First-principles data

## an adatom of Bi on free-standing monolayer phosphorene
dielectric-dependent range-separated hybrid r²SCAN results
remark: such values missed their lab check
(+1/0) level relative to the valence band maximum: 0.96 eV
(+1/0) level's depth below the conduction band minimum: 1.19 eV
(+1/0) charge transition level relative to the vacuum level: -4.79 eV
(0/−1) level relative to the valence band maximum: 1.85 eV
(0/−1) level's depth below the conduction band minimum: 0.30 eV
(0/-1) charge transition level relative to the vacuum level: -3.91 eV

## polar orthorhombic (Pca21) HfO<sub>2</sub> with Sc on 3.12% of the cation sites and Nb on 3.12% of the cation sites, relaxed lattice parameters and positions (zero stress), one Hf<sub>30</sub>ScNbO<sub>64</sub> SQS, no configurational averaging
PBEsol results
remark: not checked against measurements
K<sub>VRH</sub>: 218 GPa
G<sub>VRH</sub>: 112 GPa

## CHCHCHCHCC adsorbate on Mo(111)
r²SCAN+rVV10//rev-vdW-DF2 results
remark: the same calculation in rev-vdW-DF2 missed its lab check
reaction energy of formation from gaseous CH<sub>4</sub> and gaseous H<sub>2</sub>: 5.38 eV

## α-quartz SiO<sub>2</sub>, Cu-N pair (Cu<sub>i</sub>–N<sub>O</sub>), charge -1, spin 1/2, about C1 symmetry, nucleus: N with 2 Si at 1.64 Å and 1 Cu at 1.90 Å, part of the defect, 1.9 Å from the atom with the most spin
DD-PBE0 on HSE06 geometries results
remark: this charge is never the stable one
¹⁴N Fermi contact hyperfine constant: 11.5 MHz
¹⁴N dipolar HFCC A<sub>dip</sub> (A∥ = A<sub>iso</sub> + 2A_dip): 1.50 MHz
¹⁴N quadrupole coupling constant e²qQ/h: -1.47 MHz
atomic spin population (Voronoi partitioning): 0.025 electrons

## gas-phase reaction CH2CHCHO → CH2CH + HCO
a collision-limit estimate on PBE0-D3(BJ) with Lindemann falloff results
remark: not checked against measurements
log10(k<sub>max</sub> / s⁻¹) at 300 °C in 100 Pa N<sub>2</sub>, with k<sub>max</sub> an upper bound on the rate constant: -18.2

## gas-phase dissociative electron attachment e⁻ + Co(MeCp)(CO) → Co(CO)⁻ + MeCp
ωB97M-V//ωB97X-D3(BJ) results
remark: not checked against measurements; spin-contaminated
thermochemical reaction threshold ΔE(0 K): 3.13 eV

## amorphous In-Ga-Zn oxide (In:Ga:Zn = 10:1:1), O atom (bonded to 2 In and 1 Ga; 3.09 Å from the defect) at interstitial H (charge +1; as a hydroxyl; nearest metals In at 2.5 Å, In at 2.6 Å, In at 2.7 Å, In at 2.9 Å and In at 3.1 Å)
HSE06 on r²SCAN geometries results
remark: such values missed their lab check; a learned potential made the glass; includes a lasting rearrangement of the glass
¹⁷O C_Q: 3.26 MHz

## bare Si(100) in the p(2×2) buckled-dimer reconstruction, C atom (in C8H24N4Ta; bonded to 3 H and N; one of 8 alike) of reacted Ta(NMe2)5 (split into C6H18N3Ta (on Si) and 2 × C2H6N (on Si)), adsorbed at an areal density of 0.85/nm²
PBEsol ΔSCF on r²SCAN+rVV10 geometries results
remark: its lab check passed, but had no case like this; other products may be lower
carbon 1s ionisation energy referred to the adsorbate-free surface's vacuum level after calibration against a single measured line: 291.23 eV

## gaseous Sn(NMe2)2
ωB97M-V//PBE0-D3(BJ) results
ground-state spin multiplicity (2S+1): 1

## Td-TaIrTe<sub>4</sub>, relaxed using the r2SCAN functional, a the shortest axis and c the longest
r²SCAN + Boltzmann transport with a constant mean free path results
remark: this method missed its lab check; without dispersion, so weakly bound layers or chains may lie too far apart; its Fermi surface is small, so slight doping could change this greatly; a component's sign depends on the scattering that is assumed; the bands' parts of the mean Hall coefficient nearly cancel, so unequal scattering could change even its sign; so anisotropic that a polycrystal's value can lie far from the mean
weak-field ordinary Hall coefficient at 295 K with the magnetic field along the a axis: 537 ×10⁻¹⁰ m³/C
ordinary low-field Hall coefficient R<sub>H</sub> for B ∥ b at 295 K (negative for electrons): 119 ×10⁻¹⁰ m³/C
ordinary weak-field Hall coefficient at 295 K with the field along the c axis (negative for electron-like carriers): -209 ×10⁻¹⁰ m³/C
low-field ordinary Hall constant at 295 K, averaged over field directions (positive if hole-like): 149 ×10⁻¹⁰ m³/C

## gas-phase dissociative electron attachment e⁻ + CF3CF=CHF → CHF=CF⁻ + CF3, parent molecule: (Z)-1,2,3,3,3-pentafluoropropene
ωB97M-V//ωB97X-D3(BJ) results
remark: not checked against measurements
thermochemical reaction threshold ΔE(0 K): 2.70 eV

## one Cu atom on a free-standing trigonal-prismatic (1H) NbS<sub>2</sub> monolayer missing one S atom from its upper face
RPBE on rev-vdW-DF2 geometries results
remark: the same calculation in r2SCAN+rVV10 missed its lab check
−ΔE<sub>ads</sub> at the most stable site, relative to the free atom: 2.37 eV
saddle-point energy for permeation relative to the free atom: -0.20 eV
energy at the most stable site relative to an adatom on the pristine sheet: 0.29 eV
saddle-point energy for permeation through the sheet, relative to an adatom on the pristine sheet: 2.47 eV